## Ta(CH₃)₃Cl on the Si-terminated (101̄2) surface of TaSi₂
rev-vdW-DF2 results
remark: some starts fell apart, so it may be short-lived
d_min(Ta–Si), adsorbate Ta to surface Si: 2.72 Å
shortest tantalum-tantalum bond from adsorbate to surface: 3.14 Å
d_min(C–Ta), adsorbate C to surface Ta: 2.51 Å
d_min(H–Ta), adsorbate H to surface Ta: 2.08 Å
d_min(Cl–Si), adsorbate Cl to surface Si: 2.19 Å
max. Ta-C bond length (adsorbate): 2.28 Å